{"formula": "Si(100)-2×1 saturated with one NH2 and one H per dimer (NH2 groups aligned on one side of the row)", "case": "band of the antisymmetric Mo-O stretch of O bonded to Mo (one mode per cell) at the reacting site after the step N-H* + MoO2Cl2 → N-MoO2Cl* + HCl, in-plane cell area of 1.2 nm²", "xc": "DFT-PBEsol", "remark": "not checked against measurements; the product may have lower forms; rough, from few k-points", "per-cell infrared absorption intensity summed over x and y in the surface plane [km/mol]": 210}
{"formula": "NH2/NH-terminated β-Si3N4(0001) (6.0 NH2 nm⁻², 6.0 NH nm⁻²)", "case": "band of the rock of NH2 bonded to Si (the higher in wavenumber of 2 such; one mode per cell) at the reacting site after the step N-H* + HfCp(NMe2)3 → N-Hf(C5H5)(NMe2)2* + HNMe2, in-plane cell area of 1.5 nm²", "xc": "r²SCAN+rVV10", "remark": "not checked against measurements; the product may have lower forms", "surface-normal component of the infrared intensity per cell [km/mol]": 3.1}
{"formula": "α-cristobalite SiO2(101) with 4.9 single silanols per nm²", "case": "band of the bend of OH bonded to Si (mixed with the Si-O stretch of OH bonded to Si; motion of the slab's own bonds; 4 modes per cell) at the reacting site before the step O-H* + SiMe2(NMe2)2 → O-SiMe(NMe2)2* + CH4, 1.6 nm² cell", "xc": "DFT-PBEsol", "remark": "not checked against measurements", "surface-normal component of the infrared intensity per cell [km/mol]": 85}